Compound  Symmetry  Functional  Result
LaIrSb  Pnma  r²SCAN  mass density 10.73 g/cm^3; formation energy ΔE_cp relative to the most competing phases 42 meV atom⁻¹; cohesion energy 5.52 eV per atom; DOS at E_F 0.57 per eV per atom
K2PtBi  Amm2  r²SCAN  mass density 6.05 g/cm^3; cohesion energy 2.79 eV per atom; DOS at E_F 0.56 per eV per atom
RaUN3  Pm-3m  GGA-PBE  mass density 10.00 g/cm^3; cohesion energy 5.59 eV per atom; DOS at E_F 0.68 per eV per atom
Mn2V3F12  C2  r2SCAN+U  mass density 3.80 g/cm^3; formation energy ΔE_cp relative to the most competing phases 63 meV atom⁻¹
YbMnSi  Pnma  r²SCAN  mass density 7.41 g/cm^3; formation energy ΔE_cp relative to the most competing phases -40 meV atom⁻¹; cohesion energy 3.87 eV per atom; DOS at E_F 0.71 per eV per atom
trigonal iron thiogallate  -  r2SCAN+rVV10  mass density 3.85 g/cm^3
Sc3Hf  P-6m2  GGA-PBE  mass density 5.42 g/cm^3; formation energy ΔE_cp relative to the most competing phases 4 meV atom⁻¹; cohesion energy 4.69 eV per atom; DOS at E_F 1.57 per eV per atom
LiNiPtGa4  P4/mmm  r²SCAN  mass density 8.91 g/cm^3; formation energy ΔE_cp relative to the most competing phases -17 meV atom⁻¹; cohesion energy 3.88 eV per atom; DOS at E_F 0.31 per eV per atom